compound & space group & theory & result \\
\hline
Pd4GeSi3 & Pm & DFT (r2SCAN) & theoretical bandgap 0.00 eV \\
GdCuPb & P6₃mc & DFT (r2SCAN) & E_form -0.48 eV atom⁻¹ \\
Hf4ZnGaC2 & P-6m2 & DFT (r2SCAN) & E_form -0.73 eV atom⁻¹ \\
barium americate & Imma & hybrid DFT (HSE06) & theoretical bandgap 1.89 eV \\
Bi4Te5S & Cm & r2SCAN+rVV10 & effective mass of electrons in the layer plane 0.15 m_0; density of states effective mass for electrons 0.26 m_0; effective density of states at the conduction band edge at room temperature 3.3e+18 per cm³; energy separation to the next conduction band 0.31 eV; effective mass of a hole (m*_h) 0.25 m_0; in-plane hole mass 0.20 m_0 \\
Zr3Ti2Cu3 & Immm & DFT (r2SCAN) & E_form -0.07 eV atom⁻¹ \\
Ba2Mg6PdZn & Fm-3m & DFT (r2SCAN) & Ba 5d partial density of states at the Fermi level per eV per Ba atom 0.72; Pd 4d partial density of states at the Fermi level per eV per Pd atom 0.073; Zn 3d partial density of states at the Fermi level per eV per Zn atom 0.004 \\
AgAu₆In & Amm2 & DFT (r2SCAN) & density of states at the Fermi level 0.28 per eV per atom \\